Computed values

Compound; Space group; System; Theory; Remark; Specific surface energy [J/m2]
CaAu3Sn3; P21/m, monoclinic; (010) facet, thickness t = 7.0 Å; PET-MAD-S 1.6 (machine-learned potential); -; 0.60
Ca2Rh; Fm-3m, cubic; (111) facet, thickness t = 15.7 Å; r2SCAN+D3(BJ)-ATM+SOC; -; 0.69
Nb6Mo5Ge; Immm, orthorhombic; (001) facet, thickness t = 6.8 Å; r2SCAN+SOC; doubtful: it includes the strain energy of another functional's geometry; 2.97
orthorhombic FeS2; -; (100) facet, thickness t = 6.6 Å; rSCAN; doubtful: it includes the strain energy of another functional's geometry; 2.05
Cu4Al3; R3m, rhombohedral; (11-20) facet, thickness t = 5.4 Å; BLYP; doubtful: it includes the strain energy of another functional's geometry; 0.78
Sc3Sb2S; P-3m1, trigonal; (11-20) facet, thickness t = 7.8 Å; DFT-LDA; doubtful: it includes the strain energy of another functional's geometry; 1.21
Ta2Rh3; Fdd2, orthorhombic; (010) facet, thickness t = 6.6 Å; HSE12s; doubtful: it includes the strain energy of another functional's geometry; 2.87
La2PtAl; R3m, rhombohedral; (11-20) facet, thickness t = 9.1 Å; HSE06 hybrid DFT; doubtful: it includes the strain energy of another functional's geometry; 1.08
Rb2UO4; I4/mmm, tetragonal; (100) facet, thickness t = 10.8 Å; PET-OMat-S (machine-learned potential); -; 0.50
WPd4Au; Pmmm, orthorhombic; (110) facet, thickness t = 9.1 Å; HSE06 hybrid DFT; doubtful: it includes the strain energy of another functional's geometry; 1.44
LaAlGe2; Cmcm, orthorhombic; (001) facet, thickness t = 9.4 Å; r2SCAN meta-GGA; -; 0.49
Ag2HgSiSe3Te; Cm, monoclinic; (010) facet, thickness t = 12.5 Å; r2SCAN+SOC; doubtful: it includes the strain energy of another functional's geometry; 0.27
Sc5Fe; C2/m, monoclinic; (100) facet, thickness t = 15.3 Å; MS-PBEl; doubtful: it includes the strain energy of another functional's geometry; 1.05
Lu2TiO5; Cmcm, orthorhombic; (001) facet, thickness t = 5.1 Å; MACE-MPA-0+D3(BJ) (machine-learned potential); -; 1.83
V2Rh3; Immm, orthorhombic; (010) facet, thickness t = 7.1 Å; r2SCAN meta-GGA; doubtful: it includes the strain energy of another functional's geometry; 2.86
Co2CuAl3; P4/mmm, tetragonal; (110) facet, thickness t = 10.0 Å; WC; doubtful: it includes the strain energy of another functional's geometry; 2.16
SrAu2AgZn2; P-3m1, trigonal; (10-10) facet, thickness t = 11.6 Å; HSE06 hybrid DFT; doubtful: it includes the strain energy of another functional's geometry; 0.96
Ni3GeSi2; P21/m, monoclinic; (001) facet, thickness t = 7.9 Å; r2SCAN+rVV10; -; 2.12
SrMgPtGa2; Imm2; (100) surface, 8.7 Å film; TM; doubtful: it includes the strain energy of another functional's geometry; 1.12
TlFeBr3; Pnma, orthorhombic; (001) facet, thickness t = 15.1 Å; GGA-PBEsol; -; 0.12
ZrAuGa; Pnma, orthorhombic; (110) facet, thickness t = 3.4 Å; GGA-PBEsol; -; 1.74
Y4ScSb5; I4/m; (100) surface, 14.4 Å film; GGA-PBEsol; -; 0.88
Mg3Zn2Sn; P4/mmm, tetragonal; (110) facet, thickness t = 4.7 Å; PET-MAD-S 1.6 (machine-learned potential); -; 0.65
LiLuSTe; P3m1, trigonal; (11-20) facet, thickness t = 12.2 Å; DFT-LDA; doubtful: it includes the strain energy of another functional's geometry; 0.67
MgScAu2Si2; P-6m2, hexagonal; (11-20) facet, thickness t = 8.4 Å; r2SCAN meta-GGA; -; 1.40
Cr5Co; Cmmm, orthorhombic; (100) facet, thickness t = 4.0 Å; GGA-PBEsol; doubtful; 3.22
Co5Cu2; R-3m; (11-20) surface, 4.9 Å film; MEAM (force field); -; 1.90
Zr4NiGa; P4/mcc, tetragonal; (101) facet, thickness t = 4.1 Å; r2SCAN meta-GGA; -; 1.77
Au4In; I4/m, tetragonal; (100) facet, thickness t = 9.9 Å; PET-OMat-S (machine-learned potential); -; 0.71
ordered Cd0.2Hg0.8Se0.2Te0.8; Imm2, orthorhombic; (010) facet, thickness t = 9.1 Å; r2SCAN meta-GGA; -; 0.17
TiPdAu2; Pmmn, orthorhombic; (100) facet, thickness t = 7.0 Å; EAM (force field); -; 1.12
Cu4Al; P-3m1, trigonal; (10-11) facet, thickness t = 9.0 Å; DFT-LDA; doubtful: it includes the strain energy of another functional's geometry; 1.59